With rev-vdW-DF2, we obtain for FeCl$_{2}$ [C2/m, No. 12] (remark: not the ground state) a largest spin moment on one atom of 3.443 μB. Experiment gives FeCl2 (CdCl2 type, R-3m) an ordered moment of 4.5 μB (for Fe, extrapolated to 0 K).
With PBE+U, we obtain for MnCo3P4O16 [Pm] a largest spin moment on one atom of 3.860 μB.